First-principles data

Calculations on tricarbonyl(trimethylenemethane)ruthenium adsorbed on a full inhibitor layer of trimethoxy(phenyl)silane (bound by SiPh(OMe)3 → SiC8H11O2* + CH3O*; 1.1 per nm²) on bare TiN(100) (1.78 nm² cell) with transition-state theory on rev-vdW-DF2//r2SCAN+rVV10 (remark: not checked against measurements; the adsorbed precursor has a lower state, perhaps behind a barrier; with estimated vibrations) yield a log10 of the molecular desorption rate constant in s⁻¹ at 150 °C of 12.3.
Calculations on Si(NCO)4 adsorbed on bare Cu(111) (0.88 nm² cell) with transition-state theory on rev-vdW-DF2//r2SCAN+rVV10 (remark: this method missed its lab check on desorption) yield a log10 of the molecular desorption rate constant in s⁻¹ at 150 °C of 12.2.